Crystal; Space group; System; Theory; Remark; CBM effective mass [m₀]
ZrHfSeO5; Pm; uniaxial [010] strain of -0.5%; HSE06+D3; doubtful: the differences between the cells may be largely numerical noise or rounding; 0.58
BiSb5S2Te7; Cm; -; DFT-LDA; doubtful: the gap is so narrow that the bands may be inverted; 0.26
Cd2SnSe3S; Cm; +1.2% uniaxial strain along [001]; r2SCAN meta-GGA; -; 0.19
Al3Ga4As7; R3; external pressure of 6 GPa; GGA-PBEsol; -; 0.32
C7H13ClN2O5; P21/c; +1.2% shear strain between [001] and [010]; rVV10; -; 3.55
VCaAsO6; P312; -; r2SCAN meta-GGA; -; 1.09
KNaTlPO4; I-4; -; HSE06 hybrid DFT; -; 0.80
H3PO4 (phosphoric acid); Cm; -; mTASK; -; 0.57
Ca2Ba2Sb2Se; I4/mmm; -; HSE06 hybrid DFT; -; 0.26
F; R-3m; -; rVV10; doubtful: two programs disagree under rVV10; 1.64
Ba2Y2S5; Ima2; -; r2SCAN meta-GGA; -; 0.47
Sn3Mg4GeAs8; P1; +2% [001] uniaxial strain, lateral dimensions fixed; GGA-PBEsol; -; 0.06
Al2Se5; C2/m; external pressure of 1.5 GPa; r2SCAN+rVV10; -; 0.27
W3Se3S2Te; Cm; +6.75% shear deformation between [100] and [010]; vdW-DF-cx; -; 0.63
ordered In0.8Ga0.2P; I-4; -; AM05; -; 0.06
Cd3STe2; Imm2; -1% equibiaxial strain in (001); r2SCAN meta-GGA; -; 0.10
LaKSSe; R3m; -; GGA-PBEsol; -; 0.64
LuY2Mg3N3O3; C2/m; same cell size and shape as Mg3LuSc2N3O3; AM05; -; 0.12
Ta2O5; C2/m; +2.4% uniaxial strain along [001], other dimensions held; HSE06 hybrid DFT; -; 0.72
NiAs-type magnesium telluride; P63/mmc; under biaxial strain of +4.5% in the (0001) plane, other dimensions fixed; GGA-PBEsol; -; 0.28
ordered Si0.5Sn0.5; I-4; -1.6% equibiaxial strain in (001); BEEF-vdW; -; 0.13
PbO (lead(II) oxide); Cmce; same cell size and shape as SnO; DFT-LDA; -; 0.27
BaSrHfS4; Cmmm; +0.5% biaxial strain in the (001) plane; HSE06 hybrid DFT; doubtful; 0.27
CaSnO3; R-3; +2.25% shear strain between [0001] and [1-100]; GGA-PBEsol; -; 0.37